Calculated properties

| crystal | space group | case | method | remark | result | observed |
|---|---|---|---|---|---|---|
| BaNi3Ga2 | #191 | - | PBEsol | - | lowest optical phonon at the zone centre (negative if imaginary) 18.34 cm⁻¹; resistivity from phonons at 300 K (in the basal plane) 41.84 μΩ cm; resistivity from phonons at 300 K (along c) 8.402 μΩ cm; electron-phonon coupling constant λ 0.268; electrons' mean free path at 300 K 9.498 nm | - |
| chalcopyrite MgSiP2 | I-42d | -2.25% uniaxial strain along [001], other dimensions held | r2SCAN | - | mean distance to the nearest neighbour 2.308 Å; shortest distance from P to its first shell of neighbours 2.235 Å; longest distance from P to its first shell of neighbours 2.235 Å | - |
| MoGa | #63 | - | r2SCAN | - | formation energy 0.05 eV per atom | - |
| ordered Ge0.75Sn0.25 | #115 | - | optPBE-vdW | - | formation energy 0.04 eV per atom | - |
| Sc2CuGa3 | #156 | - | HSE06 | - | density of states within about 0.2 eV of the Fermi level 0.164 states/eV per atom; shear modulus (Hill average) 70.64 GPa; Young's modulus (Hill average) 168.4 GPa; elastic constant C11 193.4 GPa; elastic constant C12 63.01 GPa; elastic constant C13 40.90 GPa | - |
| HfS2Br2 | P-1 | - | rVV10 | - | formation energy -1.37 eV per atom | - |
| KRbCa2AsSb | #99 | - | r2SCAN | - | volume 37.2 Å³ per atom | - |
| LuHTeSe | #6 | - | HSE06+D3 | - | mean distance from the Lu site to its first shell of neighbours 3.007 Å | - |
| CsSrH2F | #123 | at a pressure of 1.5 GPa | r2SCAN | - | static dielectric constant 12.7 | - |
| ZrRhBi | F-43m | -1% biaxial strain in the (001) plane | SCAN | - | calculated band gap 1.24 eV | - |
| LaAuGa2 | #166 | - | HSE06 | - | elastic Debye temperature 251.9 K | - |
| BaNa2HfSe3S | Cm | - | PBEsol | - | mean electron effective mass 0.96 electron masses | - |
| WCu2Al | #123 | - | PET-OMAD-S (machine-learned potential) | doubtful: it relaxed to a cell whose proportions differ from the given one's by over 8% | volume 13.2 Å³ per atom | - |
| Tl2In2Br5Cl | #1 | - | PET-OMAD-S (machine-learned potential) | - | shear modulus (Hill average) 4.27 GPa; Young's modulus (Hill average) 11.85 GPa; highest zone-centre vibration of the computed cell 203.2 cm⁻¹; energy of mixing from TlInCl3 and TlInBr3 in the R3 structure 0.147 meV/atom; Poisson's ratio (Hill average) 0.387; longitudinal speed of sound in a polycrystal 2.115 km/s | - |
| CsTaAs2 | #122 | - | TASK | - | mean electron effective mass 0.32 electron masses | - |
| NaYIn2Cl6 | #146 | in the unit cell of NaScIn2Cl6 | DD-PBE0 | - | calculated smallest direct gap 5.276 eV | - |
| Hf2WTiSi4 | #25 | in the unit cell of Nb2WTiSi4 | rVV10 | - | density of states within about 0.2 eV of the Fermi level 0.700 states/eV per atom | - |
| ordered Ga0.75Al0.25As | #156 | - | PET-OMAD-S (machine-learned potential) | - | mean lattice thermal conductivity at 300 K 25.25 W/(m K); lattice thermal conductivity across the c axis at 300 K 27.68 W/(m K); lattice thermal conductivity along the c axis at 300 K 20.39 W/(m K); mean lattice thermal conductivity at 300 K with a single isotope of each element 25.56 W/(m K) | - |
| V4Co4SiGe3 | #215 | at a pressure of 16 GPa | PBEsol | - | lowest optical phonon at the zone centre (negative if imaginary) 164.1 cm⁻¹ | - |
| HfTi3Ga2 | P-3m1 | - | r2SCAN-L | - | density of states within about 0.2 eV of the Fermi level 1.053 states/eV per atom | - |
| CsK4CuO2Se | #123 | ε = +1.5% along [001], all other strain components zero | PBEsol | doubtful | static dielectric constant 9.5 | - |
| RbO3 (rubidium ozonide) | #4 | - | LDA | - | volume 15.4 Å³ per atom | - |
| V2In | #139 | - | MS-PBEl | - | volume 15.9 Å³ per atom | - |
| Ba2ScO3 | Immm | - | MACE-MPA-0 (machine-learned potential) | - | volume 19.5 Å³ per atom | - |
| Zn2HfO4 | #227 | - | r2SCAN+rVV10 | - | volume 11.5 Å³ per atom | - |
| PdCoO2 delafossite | - | -0.8% biaxial strain parallel to (10-10) | r2SCAN | - | strain normal to the (10-10) plane 0.674 % | - |
| Sc2In2Se5S | #8 | in the unit cell of Y2In2Se5S | rVV10 | - | calculated smallest direct gap 0.357 eV | - |
| Cr2Pt3 | #139 | - | OFR2 | - | density of states within about 0.2 eV of the Fermi level 0.850 states/eV per atom; spin polarisation near the Fermi level 19.57 %; largest spin moment on one atom 0.903 μB | - |
| CdPbGeO4 | Pmc21 | - | PBEsol | - | volume 13.8 Å³ per atom | - |
| Ag2B | #194 | - | HSE06 | without LO-TO splitting | highest zone-center phonon frequency 430 cm⁻¹ | - |
| As (arsenic) | #164 | - | HSE06+D3(BJ) | - | calculated band gap 0.00 eV | As (grey amorphous): band gap 1.2 eV (300 K) |
| HfRuIrTl | F-43m | - | r2SCAN | - | density of states within about 0.2 eV of the Fermi level 0.150 states/eV per atom; mean Fermi velocity 3.955 10⁵ m/s | - |